Calculated properties

crystal  space group  functional  remark  result
trigonal SiTe2(10-10) on a zinc-blende ZnTe(110) substrate  -  r2SCAN+rVV10  -  shortest interatomic distance across the interface 2.66 Å; interfacial dipole energy -0.177 eV
Te1 Zr3  #82  r2SCAN+rVV10  -  work of adhesion to Mg(0001) (r2SCAN+rVV10) 1.81 J/m²; r2SCAN+rVV10 interfacial energy with Mg(0001) 0.44 J/m²; wetting ratio W_ad/2γ with Mg(0001) (r²SCAN+rVV10) 1.279
hexagonal MoC(10-10) on a cubic AlAs(110) substrate  -  r2SCAN+rVV10  -  shortest interatomic distance across the interface 1.96 Å; interfacial dipole energy 1.01 eV
RbSO2F (rubidium fluorosulfite)  #11  r2SCAN+rVV10  -  ΔE_f -1.95 eV/atom
trigonal TiTe2(0001) on a rhombohedral Bi2Te2Se(0001) substrate  -  r2SCAN+rVV10  this method failed a lab check: work of separation  ideal work of separation 0.257 J/m²
hexagonal Dy(0001) on a trigonal SrMg2Sb2(0001) substrate, coincidence cell 2  -  r2SCAN+rVV10  -  shortest interatomic distance across the interface 3.02 Å; interfacial dipole energy 0.601 eV
fergusonite PrNbO4(010) on a cubic C(111) substrate  -  r2SCAN+rVV10  -  shortest interatomic distance across the interface 1.43 Å
P-6m2 WN(10-10) on P42/ncm AuI(001)  -  r2SCAN+rVV10 with HSE06 band edges  this method failed a lab check: a barrier's change between two metals on one substrate  n-type SBH 1.90 eV; p-type SBH 0.197 eV
tetragonal ZrO2(001) on a cubic MgTe2(100) substrate  -  r2SCAN+rVV10  -  ideal work of separation 0.556 J/m²; shortest interatomic distance across the interface 2.06 Å; interfacial dipole energy -0.357 eV
tetragonal TaO2(100) on a tetragonal CuInS2(103) substrate  -  r2SCAN+rVV10  this method failed a lab check: work of separation  ideal work of separation 1.04 J/m²
cubic ZnSe(100) on a rock-salt NiO(100) substrate  -  r2SCAN+rVV10  -  ideal work of separation 0.954 J/m²; shortest interatomic distance across the interface 2.01 Å; interfacial dipole energy 0.708 eV
P21/c Sr2B2O5(001) on I-42d CuGaSe2(110)  -  r2SCAN+rVV10  -  ideal work of separation 0.978 J/m²; shortest interatomic distance across the interface 1.93 Å; interfacial dipole energy -2.85 eV